Calculated properties

| Crystal | Space group | System | Functional | Remark | Result |
|---|---|---|---|---|---|
| 4H-carborundum | - | Sb substituting for Si (Sb<sub>Si</sub>), 4H structure, h site of the Si sublattice, defect charge +1, 1 × 10^20 defects per cm³, scattering by free carriers omitted | r²SCAN + T-matrix and Boltzmann transport | this method missed its lab check on dopants that give free carriers; the defect's scattering is probably a little low | lattice thermal conductivity at 300 K (perpendicular to c) 174 W/(m K); lattice thermal conductivity at 300 K (along c) 152 W/(m K) |
| C | Fd-3m | interstitial Cu, charge +1, no free-carrier scattering, 1e20 defects/cm³ | PBEsol (partly with r²SCAN force constants) + T-matrix and Boltzmann transport | the same calculation in r2SCAN missed its lab check on dopants that give free carriers; may not be converged in the phonon mesh; from a small supercell, whose images affect the defect strongly; rough, as a distortion around the defect is nearly unstable | lattice thermal conductivity at 300 K (free paths limited by boundaries to 20 nm) 55.5 W/(m K); lattice thermal conductivity at 300 K (free paths limited by boundaries to 100 nm) 125 W/(m K); lattice thermal conductivity at 300 K (free paths limited by boundaries to 1000 nm) 208 W/(m K) |
| gallium(III) arsenide | - | K substituting for Ga (K<sub>Ga</sub>), K relaxes away from the ideal site, net defect charge -2, phonon scattering by carriers not included | r²SCAN + T-matrix and Boltzmann transport | this method missed its lab check on dopants that give free carriers; the defect's scattering is probably a little low; rough, as an atom is too loosely held to be harmonic | lattice thermal conductivity at 300 K (1e17 defects/cm³) 42.3 W/(m K); lattice thermal conductivity at 300 K (1e18 defects/cm³) 40.6 W/(m K); lattice thermal conductivity at 300 K (1e19 defects/cm³) 31.7 W/(m K); lattice thermal conductivity at 300 K (1e20 defects/cm³) 15.5 W/(m K); lattice thermal conductivity at 300 K (1e21 defects/cm³) 5.30 W/(m K) |
| zinc-blende GeSi | F-43m, cubic | Ni interstitial (Ni<sub>i</sub>), ordered cell, neutral defect density 1e20 cm⁻³ | PBEsol (partly with r²SCAN force constants) + T-matrix and Boltzmann transport | the same calculation in r2SCAN missed its lab check; the real, disordered material conducts heat much less well; rough, as an atom is too loosely held to be harmonic | lattice thermal conductivity at 300 K (with only the defect's force-constant change, as if it had no mass) 69.0 W/(m K) |
| cubic boron monophosphide | - | As substituting for P (As<sub>P</sub>), electrically neutral, 1x10^20 defects/cc | PBEsol (partly with r²SCAN force constants) + T-matrix and Boltzmann transport | the same calculation in r2SCAN missed its lab check | lattice thermal conductivity at 300 K (free paths limited by boundaries to 20 nm) 27.5 W/(m K); lattice thermal conductivity at 300 K (free paths limited by boundaries to 100 nm) 62.8 W/(m K); lattice thermal conductivity at 300 K (free paths limited by boundaries to 1000 nm) 113 W/(m K) |
| ZnInGaO4 | R3m | Se on O's site, ordered model, (1 Ga + 3 Zn)-coordinated O site, neutral, averaged over directions | r²SCAN + T-matrix and Boltzmann transport | this method missed its lab check; the real, disordered material conducts heat much less well | lattice thermal conductivity at 300 K (1e17 defects/cm³) 24.8 W/(m K); lattice thermal conductivity at 300 K (1e18 defects/cm³) 24.6 W/(m K); lattice thermal conductivity at 300 K (1e19 defects/cm³) 23.6 W/(m K); lattice thermal conductivity at 300 K (1e20 defects/cm³) 19.3 W/(m K); lattice thermal conductivity at 300 K (1e21 defects/cm³) 11.9 W/(m K) |
| MgO | Fm-3m | Ba on Mg's site, neutral, 1e20 defects/cm³ | PBEsol (partly with r²SCAN force constants) + T-matrix and Boltzmann transport | the same calculation in r2SCAN missed its lab check | lattice thermal conductivity at 300 K (with only the defect's mass change) 43.4 W/(m K); lattice thermal conductivity at 300 K (with only the defect's force-constant change) 36.3 W/(m K) |
| aluminium nitride | - | Re substituting for Al (Re<sub>Al</sub>), defect density 1e20 cm-3, +2 charge state, 2 unpaired spins, electron-phonon scattering not included | r²SCAN + T-matrix and Boltzmann transport | this method missed its lab check on dopants that give free carriers; the defect's scattering is probably a little low; leaves out scattering by the defect's spin or reorientation | lattice thermal conductivity at 300 K (perpendicular to c) 100 W/(m K); lattice thermal conductivity at 300 K (along c) 103 W/(m K) |
| zinc-blende InP | F-43m | F on P's site, neutral, F relaxed off the site, like an interstitial beside a vacancy | r²SCAN + T-matrix and Boltzmann transport | this method missed its lab check; rough, as it's largely extrapolated to long waves; rough, as an atom is too loosely held to be harmonic | lattice thermal conductivity at 300 K (1e21 defects/cm³) 5.66 W/(m K) |
| rutile stannic oxide | P4₂/mnm | Sn-site Er, defects of charge -1 at 1×10²⁰ cm⁻³, no scattering by free electrons or holes, mean over crystal directions | PBEsol (partly with r²SCAN force constants) + T-matrix and Boltzmann transport | the same calculation in r2SCAN missed its lab check on dopants that give free carriers; the defect's scattering is probably a little low | lattice thermal conductivity at 300 K (free paths limited by boundaries to 20 nm) 9.53 W/(m K); lattice thermal conductivity at 300 K (free paths limited by boundaries to 100 nm) 16.4 W/(m K); lattice thermal conductivity at 300 K (free paths limited by boundaries to 1000 nm) 24.0 W/(m K) |
| indium(III) arsenide | - | Y substituting for In (Y<sub>In</sub>), electrically neutral, 1x10^20 defects/cc | PBEsol (partly with r²SCAN force constants) + T-matrix and Boltzmann transport | the same calculation in r2SCAN missed its lab check; the host's gap nearly or wholly closes in this functional | lattice thermal conductivity at 300 K (free paths limited by boundaries to 20 nm) 2.62 W/(m K); lattice thermal conductivity at 300 K (free paths limited by boundaries to 100 nm) 4.71 W/(m K); lattice thermal conductivity at 300 K (free paths limited by boundaries to 1000 nm) 7.67 W/(m K) |
| elemental silicon | - | substitutional Tl atom (Tl<sub>Si</sub>), q = -1, defect density 1×10²⁰ cm⁻³, without phonon-carrier scattering | HSE06 (partly with r²SCAN force constants) + T-matrix and Boltzmann transport | the same calculation in r2SCAN missed its lab check on dopants that give free carriers | lattice thermal conductivity at 300 K (free paths limited by boundaries to 20 nm) 13.6 W/(m K); lattice thermal conductivity at 300 K (free paths limited by boundaries to 100 nm) 26.4 W/(m K); lattice thermal conductivity at 300 K (free paths limited by boundaries to 1000 nm) 38.5 W/(m K) |
| monoclinic hafnium dioxide | P2<sub>1</sub>/c, monoclinic | O vacancy, fourfold O site, neutral, 1e20 defects/cm³, axes a < b < c | PBEsol (partly with r²SCAN force constants) + T-matrix and Boltzmann transport | the same calculation in r2SCAN missed its lab check; the host's anharmonic force constants fit less well than usual; a lower structure may have been missed; this charge state may not be the stable one | lattice thermal conductivity at 300 K (along a) 12.4 W/(m K); lattice thermal conductivity at 300 K (along b) 14.1 W/(m K); lattice thermal conductivity at 300 K (perpendicular to a and b) 10.7 W/(m K) |
| c-indium sesquioxide | - | - | PBEsol (partly with r²SCAN force constants) + Boltzmann transport (3- and 4-phonon and isotope scattering) | not checked against measurements | lattice thermal conductivity at 300 K (free paths limited by boundaries to 20 nm) 3.64 W/(m K); lattice thermal conductivity at 300 K (free paths limited by boundaries to 100 nm) 6.13 W/(m K); lattice thermal conductivity at 300 K (free paths limited by boundaries to 1000 nm) 10.3 W/(m K) |
| BN | F-43m | As on N's site, neutral, 1e20 defects/cm³ | r²SCAN + T-matrix and Boltzmann transport | this method missed its lab check | lattice thermal conductivity at 300 K (free paths limited by boundaries to 20 nm) 54.8 W/(m K); lattice thermal conductivity at 300 K (free paths limited by boundaries to 100 nm) 128 W/(m K); lattice thermal conductivity at 300 K (free paths limited by boundaries to 1000 nm) 215 W/(m K) |
| indium(III) nitride | - | Mg substituting for In (Mg<sub>In</sub>), q = -1, defect density 1×10²⁰ cm⁻³, without phonon-carrier scattering | HSE06 (partly with r²SCAN force constants) + T-matrix and Boltzmann transport | the same calculation in r2SCAN missed its lab check on dopants that give free carriers; the defect's scattering is probably a little low | lattice thermal conductivity at 300 K (perpendicular to c) 72.9 W/(m K); lattice thermal conductivity at 300 K (along c) 76.3 W/(m K) |
| gallium(III) nitride | - | F substituting for N (F<sub>N</sub>), neutral, off-site F, vacancy–interstitial-like, defect concentration 1×10²⁰ cm⁻³, directionally averaged | r²SCAN + T-matrix and Boltzmann transport | this method missed its lab check; rough, as an atom is too loosely held to be harmonic | lattice thermal conductivity at 300 K (with only the defect's mass change) 239 W/(m K); lattice thermal conductivity at 300 K (with only the defect's force-constant change) 75.9 W/(m K) |
| aluminium arsenide | - | Hf substituting for Al (Hf<sub>Al</sub>), q = +1, defect density 1×10²⁰ cm⁻³, without phonon-carrier scattering | PBEsol (partly with r²SCAN force constants) + T-matrix and Boltzmann transport | the same calculation in r2SCAN missed its lab check on dopants that give free carriers | lattice thermal conductivity at 300 K (with only the defect's mass change) 27.8 W/(m K) |
| beta-gallia | - | P substituting for O (P<sub>O</sub>), threefold-coordinated O site with two tetrahedral Ga neighbors, -1 charge state, P displaced off-site, free-carrier scattering neglected, defect concentration 1×10²⁰ cm⁻³, directionally averaged | PBEsol (partly with r²SCAN force constants) + T-matrix and Boltzmann transport | the same calculation in r2SCAN missed its lab check on dopants that give free carriers; the defect's scattering is probably a little low | lattice thermal conductivity at 300 K (with only the defect's force-constant change) 13.3 W/(m K) |
| cubic BAs | F-43m | O on As's site, charge -1, 2 unpaired electrons, O relaxed off the site, no free-carrier scattering, 1e20 defects/cm³ | PBEsol (partly with r²SCAN force constants) + T-matrix and Boltzmann transport | the same calculation in r2SCAN missed its lab check on dopants that give free carriers; leaves out scattering by the defect's spin or reorientation; from a small supercell, whose images affect the defect strongly | lattice thermal conductivity at 300 K (with only the defect's mass change) 228 W/(m K); lattice thermal conductivity at 300 K (with only the defect's force-constant change) 107 W/(m K) |
| α-Al2O3 | R-3c | As on Al's site, neutral, 1e20 defects/cm³, averaged over directions | r²SCAN + T-matrix and Boltzmann transport | this method missed its lab check | lattice thermal conductivity at 300 K (with only the defect's mass change) 33.8 W/(m K); lattice thermal conductivity at 300 K (with only the defect's force-constant change) 33.4 W/(m K) |